Computed values

| Formula | Case | Theory | Remark | Built-in voltage (top electron barrier minus bottom, at zero displacement field) [V] |
|---|---|---|---|---|
| short-circuited TiN(111)/Hf<sub>0.5</sub>Zr<sub>0.5</sub>O<sub>2</sub>(001)/TiN(111) capacitor with a polar Pca2_1 film and Ti-terminated electrodes | 8 cation planes thick, ordered alloy, rock-salt TiN strained to fit the film, abrupt single-domain model, polarization counted from cubic fluorite, with Ta in place of the metal of the electrode's first plane at its top interface | RPBE on r²SCAN+rVV10 geometries | not checked against measurements; such voltages were far off in lab checks, mostly with the wrong sign | 0.45 |
| MFM capacitor at V = 0 (film: Pca21 ZrO<sub>2</sub> (001), both electrodes: W (110)) | 8 cation planes thick, bcc W strained to fit the film, abrupt single-domain model, polarization counted from cubic fluorite, with 1/2 N added for each outermost cation at its top interface | LDA on r²SCAN+rVV10 geometries | not checked against measurements; such voltages were far off in lab checks, mostly with the wrong sign | -0.20 |
| a shorted capacitor of polar (Pca21) HfO2 (111) between Ru(0001) electrodes | 6 cation planes thick, hcp Ru strained to fit the film, abrupt single-domain model, polarization counted from cubic fluorite, with 1/2 H added for each outermost cation at its top interface | TASK on r²SCAN+rVV10 geometries | not checked against measurements; such voltages were far off in lab checks, mostly with the wrong sign | 0.05 |
| a shorted capacitor of polar (Pca21) ZrO2 (111) between Ru(0001) electrodes | 6 cation planes thick, hcp Ru strained to fit the film, abrupt single-domain model, polarization counted from cubic fluorite, with 1/2 O added for each outermost cation at its top interface | TASK on r²SCAN+rVV10 geometries | not checked against measurements; such voltages were far off in lab checks, mostly with the wrong sign | 0.40 |